Simulation summary

Mg2HgP2 in P3m1
functional: DFT (r2SCAN)
theoretical density: 5.181 g/cc
⟨dNN⟩: 2.628 Å
unit-cell parameter a: 4.143 Å
c lattice constant: 6.708 Å
mean distance between the mercury site and the 7 closest atoms: 2.780 Å

SrZrO3 in R-3c
functional: hybrid DFT (HSE06)
theoretical density: 5.423 g/cc
⟨dNN⟩: 2.179 Å
unit-cell parameter a: 5.826 Å
c lattice constant: 14.18 Å
mean distance between the zirconium site and the 6 closest atoms: 2.091 Å
experiment: SrZrO3 (Pnma): density 5.48 g/cm³

Pb3ZnSe2Te2 in Amm2
functional: DFT (r2SCAN)
theoretical density: 7.273 g/cc
⟨dNN⟩: 2.763 Å
unit-cell parameter a: 4.354 Å
b lattice parameter: 11.84 Å
c lattice constant: 9.748 Å
mean distance between the lead site and the 4 closest atoms: 3.086 Å

Hf2Nb2CN in Cmmm
functional: DFT (r2SCAN)
theoretical density: 10.62 g/cc
⟨dNN⟩: 2.171 Å
unit-cell parameter a: 7.225 Å
b lattice parameter: 7.607 Å
c lattice constant: 3.238 Å
mean distance between the niobium site and the 3 closest atoms: 2.172 Å